SmAg2In (I4/mmm) was studied in PBEsol+SOC, where its electronic DOS in a window of about ±0.4 eV centered on the Fermi energy equals 2.147 states/eV per atom, its maximum spin magnetic moment on a single atom equals 5.387 μ_B and its largest absolute orbital contribution to an atom's magnetic moment equals 2.089 μ_B.
Mg4Au4GaHg3 (P-43m) was studied in rev-vdW-DF2 (remark: doubtful), where its electronic DOS in a window of about ±0.4 eV centered on the Fermi energy equals 0.419 states/eV per atom.
Within DFT (r2SCAN), Ba2SrPd6Sn3 (C2/m) is found to have an electronic DOS in a window of about ±0.4 eV centered on the Fermi energy of 0.539 states/eV per atom, a polycrystalline shear modulus in the Voigt-Reuss-Hill approximation of 24.03 GPa, a Young's modulus E in the Hill approximation of 63.60 GPa, an ω_max(Γ) of the simulation cell of 190.2 cm^-1, an energy relative to the composition-weighted average of BaPd2Sn and SrPd2Sn in their R-3m forms of 3.761 meV per atom and a Poisson's ratio (Voigt–Reuss–Hill average) of 0.323.
Within DFT (r2SCAN), La2AgF8 (C2/m) is found to have an electronic DOS in a window of about ±0.4 eV centered on the Fermi energy of 0.248 states/eV per atom.
Zr3C2Si (P63/mmc) was studied in hybrid DFT (HSE06), where its electronic DOS in a window of about ±0.4 eV centered on the Fermi energy equals 0.242 states/eV per atom.
Ca3LaFe4C4 (I4mm) (-1% biaxial strain in the (100) plane) was studied in optB88-vdW, where its electronic DOS in a window of about ±0.4 eV centered on the Fermi energy equals 0.780 states/eV per atom.
Within OFR2, La3YAl8 (P3m1) is found to have an electronic DOS in a window of about ±0.4 eV centered on the Fermi energy of 0.599 states/eV per atom.
In2Al5As6Bi (R3m) was studied in hybrid DFT (HSE06), where its electronic DOS in a window of about ±0.4 eV centered on the Fermi energy equals 0.088 states/eV per atom.
Hf2Mo3VC6 (P3m1) (on the lattice of Hf2Ta3VC6) was studied in SG4, where its electronic DOS in a window of about ±0.4 eV centered on the Fermi energy equals 0.469 states/eV per atom.
Sr2Ca2Ru4SiGe3 (I4mm) (+1.6% biaxial strain in the (001) plane) was studied in DFT (LDA), where its electronic DOS in a window of about ±0.4 eV centered on the Fermi energy equals 0.424 states/eV per atom.
Within PBEsol+SOC, CoPdNi4 (P2/m) is found to have an electronic DOS in a window of about ±0.4 eV centered on the Fermi energy of 1.442 states/eV per atom, a maximum spin magnetic moment on a single atom of 1.849 μ_B and a largest absolute orbital contribution to an atom's magnetic moment of 0.102 μ_B.
ZrV2N3 (P4/nmm) (on the lattice of ZrTi2N3) was studied in hybrid DFT (HSE06), where its electronic DOS in a window of about ±0.4 eV centered on the Fermi energy equals 0.467 states/eV per atom.
HfTaVC2 (C2) was studied in MS-B86bl, where its electronic DOS in a window of about ±0.4 eV centered on the Fermi energy equals 0.350 states/eV per atom and its energy relative to the composition-weighted average of HfV2C2 and HfTa2C2 in their Immm forms equals 34.10 meV per atom.
PtSi2 (Pnnm) was studied in WC, where its electronic DOS in a window of about ±0.4 eV centered on the Fermi energy equals 0.335 states/eV per atom.
AgSbSe3 (Cmcm) was studied in r²SCAN+D4+SOC, where its electronic DOS in a window of about ±0.4 eV centered on the Fermi energy equals 0.213 states/eV per atom.
Fe6AlGaSi4 (I4/mmm) was studied in mBEEF, where its electronic DOS in a window of about ±0.4 eV centered on the Fermi energy equals 0.425 states/eV per atom.
Within DFT (r2SCAN), Si6GeCSn4 (C2) is found to have an electronic DOS in a window of about ±0.4 eV centered on the Fermi energy of 0.101 states/eV per atom, an ω_max(Γ) of the simulation cell of 566.7 cm^-1 and an energy relative to the composition-weighted average of Si3GeSn2 and Si3CSn2 in their Imm2 forms of -26.51 meV per atom.
Within LAK, Mg4Pd3AuAl2 (C2) is found to have an electronic DOS in a window of about ±0.4 eV centered on the Fermi energy of 0.333 states/eV per atom.
Within optB88-vdW, Ba3Ti2S7 (I4/mmm) (on the lattice of Ba3Hf2S7) is found to have an electronic DOS in a window of about ±0.4 eV centered on the Fermi energy of 0.260 states/eV per atom.
BaCdSn (Cmcm) was studied in DFT (LDA), where its electronic DOS in a window of about ±0.4 eV centered on the Fermi energy equals 0.325 states/eV per atom.
V2Pd8NiRu (C2/m) (+0.8% uniaxial strain along [010]) was studied in HISS, where its electronic DOS in a window of about ±0.4 eV centered on the Fermi energy equals 0.613 states/eV per atom.
AuZn (Pmma) (on the lattice of AuAg) was studied in PBEsol+D3(BJ), where its electronic DOS in a window of about ±0.4 eV centered on the Fermi energy equals 0.305 states/eV per atom.
Within hybrid DFT (HSE06), NiPdSi4 (P4/mmm) is found to have an electronic DOS in a window of about ±0.4 eV centered on the Fermi energy of 0.224 states/eV per atom.
SrNiSi2 (C2/m) was studied in rVV10, where its electronic DOS in a window of about ±0.4 eV centered on the Fermi energy equals 0.367 states/eV per atom.